Computed values

At the r2SCAN level, a (111)-oriented PdRuO4 surface in Cmmm, orthorhombic shows an E_vac − E_F of 5.78 eV.
At the r2SCAN level, the (013) surface of Ce2TaC2 in Immm shows an E_vac − E_F of 3.31 eV.
At the r2SCAN level, a (110)-oriented NbP surface in I4_1md, tetragonal shows an E_vac − E_F of 3.88 eV.
At the r2SCAN level, a (311)-oriented ScTaFe2 surface in Fm-3m, cubic shows an E_vac − E_F of 3.55 eV.
According to r²SCAN+rVV10, a (100)-oriented RhBi2 surface in P-1, triclinic has an E_vac − E_F of 3.86 eV.
At the r2SCAN level, the (041) surface of Ti3Mo2Tc2 in Cmcm shows an E_vac − E_F of 3.64 eV.
According to r2SCAN, a (001)-oriented SrMnGe surface in P4/nmm, tetragonal has an E_vac − E_F of 2.00 eV.
According to r2SCAN, a (20-25)-oriented Y4AgGe2Si3 surface in R-3m, rhombohedral has an E_vac − E_F of 4.18 eV.
According to r2SCAN, a (013)-oriented Hf2Sn surface in Pnma, orthorhombic has an E_vac − E_F of 4.10 eV.
At the PBEsol level, a (201)-oriented Ti2Al3 surface in C2/m, monoclinic shows an E_vac − E_F of 4.40 eV.
At the r2SCAN level, a (0001)-oriented Zr3AsN3 surface in P-31m, trigonal shows an E_vac − E_F of 5.52 eV.
According to r2SCAN, a (101)-oriented Fe2GaB2 surface in Cmmm, orthorhombic has an E_vac − E_F of 4.59 eV.